When Ni2GeSi [#11] (-1% isotropic strain within the (001) plane) is calculated with DFT-PBEsol, the a-axis lattice constant is 5.177 angstrom, the lattice constant b is 3.337 angstrom, the length of lattice vector c is 5.724 angstrom, the theoretical density is 7.325 g cm⁻³, the mean nearest-neighbour distance is 2.285 angstrom and the shortest center-to-vertex distance in the Ge coordination polyhedron is 2.321 angstrom.